{"compound": "W(110) (clean surface)", "system": "H2 adsorbed on a full inhibitor layer of butyl(dimethylamino)dimethylsilane (bound by SiMe2(nBu)(NMe2) → SiC8H20N* + ½ H2; 2.0 per nm²), lateral cell area 1.48 nm², under 10 Pa of gas", "method": "transition-state theory on rev-vdW-DF2//r²SCAN+rVV10", "remark": "r2SCAN+rVV10 missed its lab check on layers' densities and losses", "log10 of the equilibrium site occupancy (fraction of sites) by the intact molecule at 250 °C, neglecting reactions": -5.9}
{"compound": "bare TiN(100)", "system": "H2 adsorbed on a full inhibitor layer of (dimethylamino)dimethyl(octyl)silane (bound by SiMe2(nOct)(NMe2) → SiC12H28N* + ½ H2; 1.1 per nm²), 1.78 nm² cell, gas at 10 Pa", "method": "transition-state theory on rev-vdW-DF2//r²SCAN+rVV10", "remark": "r2SCAN+rVV10 missed its lab check on layers' densities and losses; the reference surface relaxed to a lower form", "log10 of the equilibrium site occupancy (fraction of sites) by the intact molecule at 250 °C, neglecting reactions": -10.5}
{"compound": "amorphous HfO2 with 6.7 OH/nm²", "system": "diethylzinc adsorbed on a full inhibitor layer of butanethiol (bound by BuSH + OH* → C4H9S* + H2O; 3.3 per nm²), less one molecule per cell,, lateral cell area 1.19 nm², under 10 Pa of gas", "method": "transition-state theory on rev-vdW-DF2//r²SCAN+rVV10", "remark": "not checked against measurements; one patch of a glass that a learned potential made; with estimated vibrations", "log10 of the equilibrium site occupancy (fraction of sites) by the intact molecule at 250 °C, neglecting reactions": -8.5}
{"compound": "Ru(0001) (clean surface)", "system": "H2 adsorbed on a full inhibitor layer of 1,3-dimethylimidazol-2-ylidene (bound by IMe → C5H7N2* + ½ H2; 3.8 per nm²), lateral cell area 1.57 nm², under 10 Pa of gas", "method": "transition-state theory on optB88-vdW//r²SCAN+rVV10", "remark": "r2SCAN+rVV10 missed its lab check on layers' densities and losses", "log10 of the equilibrium site occupancy (fraction of sites) by the intact molecule at 250 °C, neglecting reactions": -7.1}
{"compound": "amorphous SiO2 with 4.1 OH per nm²", "system": "(1,3-cyclohexadiene)(methylcyclopentadienyl)iridium adsorbed on a full inhibitor layer of (dimethylamino)trimethylsilane (bound by SiMe3(NMe2) + H* → SiC3H9* + C2H7N; 2.8 per nm²), 1.45 nm² cell, gas at 10 Pa", "method": "transition-state theory on ωB97M-V//r²SCAN+rVV10", "remark": "not checked against measurements; one patch of a glass that a learned potential made; the slab has a lower form; with estimated vibrations", "log10 of the equilibrium site occupancy (fraction of sites) by the intact molecule at 250 °C, neglecting reactions": -7.9}